Crystal	System	Functional	Remark	out-of-plane translational kinetic energy of the OH group at time 7.12 fs [eV]	out-of-plane translational kinetic energy of the OH group at time 15.27 fs [eV]	out-of-plane translational kinetic energy of the OH group at time 24.27 fs [eV]	out-of-plane translational kinetic energy of the OH group at time 37.77 fs [eV]	out-of-plane translational kinetic energy of the OH group at time 52.77 fs [eV]	out-of-plane translational kinetic energy of the OH group at time 72.27 fs [eV]
restructured form of amorphous InGaZnO4 with OH	recoil ejection of OH from the surface, kick along the outward normal to the group OH as a whole, which has 2 O-Zn bonds to the surface and whose O lies 0.61 Å below the highest atom, 1.16 nm² cell at 0 K, one trajectory after a recoil of 5.342 eV	r2SCAN molecular dynamics	a learned potential made the glass	4.40	2.90	1.82	1.06	0.72	0.52